Calculations on La3In2 (Immm) with r²SCAN yield a calculated E_gap of 0.00 eV.